Calculated properties

r2SCAN + T-matrix run on zinc-blende gallium arsenide (F-43m, No. 216), La-for-Ga substitution, charge-neutral defect, La displaced from the lattice site after relaxation (remark: not checked against measurements; rough, as an atom is too loosely held to be harmonic) finished: resonance frequency for phonon scattering = 0.97 THz
r2SCAN on HSE06 geometries run on monoclinic hafnium oxide (P2_1/c, No. 14), H–Mg complex (H_i–Mg_Hf), charge 0, spin 1/2, about C1 symmetry, nucleus: Hf with 7 O at 2.04 to 2.27 Å, 2.1 Å from the atom with the most spin (remark: this charge is never the stable one; the isotropic part lacks core polarization) finished: isotropic hyperfine coupling constant of ¹⁷⁷Hf = -17.9 MHz, ¹⁷⁷Hf anisotropic hyperfine parameter b (A∥ = a + 2b) = -0.56 MHz
r2SCAN-D4//ωB97X-D3(BJ) run on the gas-phase dissociation SiH2(NMe2) → SiH2 + NMe2 (remark: not checked against measurements) finished: dissociation energy at 0 K = 3.10 eV
unimolecular rate theory on ωB97M(2)//PBE0-D3(BJ) run on gaseous Al(CH3CH(CH2)CH3)3, 10 Pa partial pressure, N2 buffer gas at 100 Pa (remark: the same calculation in ωB97M-V missed its lab check on main-group rates) finished: log10 k_uni (k_uni in s⁻¹, summed over all one-step decomposition channels) at 100 °C = -2.3, log10 k_uni (k_uni in s⁻¹, summed over all one-step decomposition channels) at 200 °C = 1.1, log10 k_uni (k_uni in s⁻¹, summed over all one-step decomposition channels) at 300 °C = 3.3, log10 k_uni (k_uni in s⁻¹, summed over all one-step decomposition channels) at 400 °C = 4.9, decomposition temperature at a total one-step unimolecular rate of 0.01 s⁻¹ = 110 °C
optB88-vdW//rev-vdW-DF2 run on reaction Ru(dmbd)(CO)3* → Ru(CH3C(CH)C(CH2)CH3)(CO)3* + H* on Ru(10-11), dmbd: 2,3-dimethylbutadiene (remark: the same calculation in rev-vdW-DF2 missed its lab check; it probably has a faster way to split) finished: activation barrier relative to the adsorbed reactant = 0.36 eV, apparent activation energy relative to the gas-phase reactant = -3.80 eV
r²SCAN run on low-density a-InGaZnO4 (ρ = 4.75 g/cm³), O atom (bonded to 2 Ga and 1 Zn; 3.83 Å from the defect) at interstitial H (charge -1; as a hydroxyl; nearest metals Ga at 2.3 Å, Zn at 2.5 Å, Ga at 2.7 Å, Ga at 2.8 Å and Zn at 3.0 Å) (remark: such values missed their lab check; a learned potential made the glass; it may ionize in a larger cell; metals trap two of the electrons, and in HSE06 such forms are almost never as stable as charge +1; includes a lasting rearrangement of the glass) finished: ¹⁷O quadrupole coupling C_Q (eQV_zz/h) = 5.59 MHz, EFG asymmetry parameter η = 0.82
rev-vdW-DF2 run on Hf/N-terminated HfN(100) with adsorbed Hf(NH)Cl4 (remark: the program warned about an electronic state) finished: net charge of the adsorbed species by Bader analysis = -1.50 e, ΔΦ (after minus before adsorption) at one adsorbate per 1.03 nm² = 1.85 eV, ω_max of the adsorbate (harmonic) = 3434 cm⁻¹
optB88-vdW//rev-vdW-DF2 run on loss of one H atom from adsorbed SiHBr3 to the Mo(110) surface, leaving SiBr3* and H* (remark: not checked against measurements) finished: surface reaction energy ΔE, each adsorbate in its own cell = -1.33 eV
r2SCAN-D4/SMD//B3LYP-D4 run on the aqueous cleavage of the Ge-Si bond of GeH(SiH3)2-SiH3 (a cluster model of SiGe) by water, 3 further explicit waters, in pure water, an alternative to the lowest path found, direct path with no adduct (remark: this method missed its lab check; rough, as a constrained structure stands in for a saddle; ωB97M-V's barriers for Ge and SiGe are far above those from measured etch rates) finished: overall free-energy barrier ΔG‡ (25 °C, largest climb from the reactants or any earlier minimum) = 205.0 kJ/mol
HSE06 ΔSCF on r2SCAN+rVV10 geometries run on amorphous Al2O3 with 7.2 F per nm², Co atom (bonded to 7 C) of intact adsorbed CoCp(CO)2, coverage 0.90 per nm² (remark: its lab check passed, but had no case like this; one small patch, and a learned potential made the glass; the surface is metastable, as it has a lower form; its calibration, in a metal, may not carry over; a bond of the surface opens; less sure for a transition metal in a compound) finished: Co 2p3/2 XPS binding energy referred to the vacuum level of the surface before adsorption and calibrated to a single measured peak = 787.31 eV
r2SCAN molecular dynamics run on dimerized Si0.5Ge0.5(100) (2×1) precovered with one H per dimer atom and loaded with an additional 1.6 HCl per nm², recoil ejection of SiH2 from the surface, kick along the outward normal to the group SiH2 as a whole, which has 1 Si-Si and 1 Si-Ge bonds to the surface and whose Si lies 1.87 Å below the highest atom, 1.22 nm² cell at 0 K, one trajectory after a recoil of 5.673 eV finished: maximum pull-back force F_max(SiH2) = 3.48 eV/Å, increase in SiH2 height at maximum force F_max = 0.96 Å, ejection angle from the surface normal as the SiH2 clears the surface = 24 degrees, translational kinetic energy of SiH2 parallel to the surface at the moment of escape = 0.02 eV, ro-vibrational KE of SiH2 upon detachment from the surface = 0.08 eV, E_kin of the slab at the instant the ejected SiH2 clears the surface = 0.50 eV
B2GP-PLYP-D3(BJ)//ωB97X-D3(BJ) run on gaseous Ti(NMe2)3, name: tris(dimethylamido)titanium (remark: not checked against measurements; a ground state's spin is unsure) finished: adiabatic electron affinity = -0.04 eV, anion vertical detachment energy = 0.47 eV
a collision-limit estimate on PBE0-D3(BJ) run on the gas-phase reaction In(OtBu)3 → In(OtBu)2 + OtBu (remark: not checked against measurements) finished: log10 of an upper bound on the high-pressure rate constant in s⁻¹ at 200 °C = -10.8, log10 of an upper bound on the high-pressure rate constant in s⁻¹ at 300 °C = -5.2, log10 of an upper bound on the high-pressure rate constant in s⁻¹ at 400 °C = -1.3
ωB97X-D3(BJ) run on the gas-phase ligand exchange MoF6 + SiH(CH3)3 → MoHF5 + SiF(CH3)3 finished: entropy change from separated reactants to the transition state on the singlet potential energy surface at 298 K and 1 bar = -163.2 J/(mol K), ZPE contribution to ΔH‡ relative to the separated reactants on the singlet surface = 7.3 kJ/mol
PBEsol ΔSCF on r2SCAN+rVV10 geometries run on bare AlN(10-10), C atom (in C3H9Si; bonded to 3 H and Si; one of 2 alike) of reacted SiMe4 (split into C3H9Si (on Al and N) and CH3 (on Al)), coverage 1.08 per nm² (remark: its lab check passed, but had no case like this; other products may be lower) finished: C 1s XPS binding energy referred to the vacuum level of the surface before adsorption and calibrated to a single measured peak = 289.04 eV
transition-state theory on ωB97M-V//PBE0-D3(BJ) run on gas-phase reaction TeH(NiPr2) → Te + HNiPr2 (remark: not checked against measurements; the products need a change of spin) finished: log10 of the high-pressure-limit rate constant in s⁻¹ at 200 °C = -2.6, log10 of the high-pressure-limit rate constant in s⁻¹ at 300 °C = 0.1, log10 of the high-pressure-limit rate constant in s⁻¹ at 400 °C = 2.1